Simulation summary

| crystal | system | theory | remark | result |
|---|---|---|---|---|
| monoclinic HfO2(010) between Pt(111) electrodes | O atom (bonded to 3 Hf at 2.04 to 2.08 Å; 3.8 Å into the monoclinic HfO2(010) from the electrode's outer plane) in a stack | PBEsol ΔSCF on r2SCAN geometries | atoms' shifts narrowly missed their lab check; one small model of the interface; the shift's zero is unsure by a few tenths of an eV | O 1s core-level shift with respect to the mean binding energy 3–5.5 Å from the metal in m-HfO2(010) -0.29 eV; O 1s ΔBE (initial-state part, ref. mean BE in m-HfO2(010) at 3–5.5 Å from the metal) -0.28 eV; final-state (screening) contribution to the O 1s binding energy shift with respect to the average in monoclinic HfO2(010) at 3–5.5 Å from the metal -0.01 eV |
| *N2H4 + *Cl → *NH2NH + *HCl on Mo(321) | - | RPBE//rev-vdW-DF2 | only an estimate, as no saddle converged | activation energy E_a (reference: reactants adsorbed separately) 1.83 eV |
| Cd–Hg pair (neutral atoms, isolated) | lowest-lying state found, taken as positive with the positive pole at Hg | scalar-relativistic r2SCAN | - | electric dipole moment at an internuclear distance of 0.4 Å 1.07 D; electric dipole moment at an internuclear distance of 0.45 Å -1.37 D; electric dipole moment at an internuclear distance of 0.5 Å -1.04 D; electric dipole moment at an internuclear distance of 0.6 Å 1.62 D; electric dipole moment at an internuclear distance of 0.7 Å 0.17 D; electric dipole moment at an internuclear distance of 0.8 Å 0.03 D |
| gas-phase Al(C2H5)3 + Si2H6 silylation product complex before separation into Al(C2H5)2(SiH3) and SiH3CH2CH3 | multiplicity = 1 | ωB97X-D3(BJ) | - | Si-C bond distance (bond that forms during the reaction) 1.86 angstrom; Mayer bond index of the Si-C bond that the reaction creates 1.09 |
| pristine CoSi2(111) terminated by a complete Si–Co–Si triple layer | surface Si atom (bonded to 3 Co and 2 Si, and to C of the adsorbate; 1.4 Å below the adsorbate-free surface's top heavy atom) beside reacted CF (split into C (on Si) and F (on Si)), adsorption density 0.91 nm⁻² | PBEsol ΔSCF on r2SCAN+rVV10 geometries | its lab check passed, but had no case like this; other products may be lower | Fermi-referenced Si 2p3/2 XPS binding energy calibrated to a single measured peak 99.78 eV; XPS chemical shift of Si 2p3/2 from the substrate component 0.21 eV |
| Ir(111) clean surface | reaction Ta(NMe2)5 → Ta(NMe2)4* + NMe2* (dissociative adsorption), 1.02 nm² slab cell | RPBE//r2SCAN+rVV10 | not checked against measurements | pre-reaction adsorption energy, negative when bound 2.69 eV; reaction energy from separated reactants to product 1.96 eV; E_rxn at the most stable site found (product vs. separated reactants) 1.65 eV |
| gas-phase ligand exchange Pt(CH3)3Cp + SiH2Cl2 → Pt(CH3)2CpCl + SiH2ClCH3 | - | ωB97M-V//ωB97X-D3(BJ) | not checked against measurements; part of the path wasn't followed, so the barrier may be higher | activation enthalpy at 298 K relative to the separated reactants on the singlet surface 165.3 kJ/mol |
| the aqueous cleavage of the Nb-O bond of NbO(OH)2-ONbO(OH)2 (a cluster model of Nb2O5) by water | 3 further explicit waters, in pure water, hydrolysis | ωB97M-V/C-PCM//B3LYP-D4 | this method missed its lab check; includes the metal's uptake of water; the metal may hold too few waters; forms with a further bridge, which can be much lower, were left out | free energy of the pre-reaction complex with respect to the isolated reactants at 25 °C -32.7 kJ/mol; free energy barrier to Nb–O bond breaking measured from the isolated reactants at 25 °C 30.2 kJ/mol; ΔG_PC relative to isolated reactants (T = 25 °C) 26.2 kJ/mol |
| Rh(cyclo-CCHCHCHCH)(C2H4)2* → Rh(C2H4)2* + cyclo-CCHCHCHCH* on Rh(111) | - | optB88-vdW//rev-vdW-DF2 | the same calculation in rev-vdW-DF2 missed its lab check; the saddle has no imaginary mode on a rigid slab; the top lies below the separated reactants or products | transition-state energy relative to the adsorbed reactant 0.45 eV |
| interstitial H in the Cu(110) subsurface | H: 1.8 at./nm², strongest-binding site 2.15–4.3 Å deep | RPBE on rescaled rev-vdW-DF2 geometries | the same calculation in rev-vdW-DF2 missed its lab check on pure metals | hydrogen absorption energy E_abs referenced to gas-phase 1/2 H2 (negative values are exothermic) 0.61 eV; E − E(H on surface) 0.56 eV |
| fluorinated bixbyite In2O3(111), with 3.4 F per nm² | ligand transfer F* + Hhfac → hfac* + HF, which hands hfac to a top In atom (originally bonded to 3 O and 3 F), 1.78 nm² cell | rev-vdW-DF2//r2SCAN+rVV10 | not checked against measurements; the ligand ends on another atom | E_rxn, isolated reactants to isolated products -0.15 eV |
| OH-covered m-ZrO2(-111) with 4.5 nm⁻² bridge-bonded OH, after one-for-one Cl-for-OH exchange of 4.5 OH nm⁻² | lateral cell area of 1.33 nm² | HSE06//r2SCAN+rVV10 | - | E_v of the slab's upper half relative to E_vac -8.24 eV; LUMO energy of the top half of the slab with respect to the vacuum level -3.32 eV |